Simulation summary

Calculations on Bi2Al4O9 (#55) (under biaxial strain of +2% in the (001) plane, other dimensions fixed) with GGA-PBE (remark: doubtful) yield a harmonic mean of the directional hole effective masses of 2.350 mₑ.

With GGA-PBE, we obtain for ordered Zr0.75Ti0.25O2 (#38) ([100] axis strained uniaxially by -0.5%) (remark: doubtful) a harmonic mean of the directional hole effective masses of 1.803 mₑ.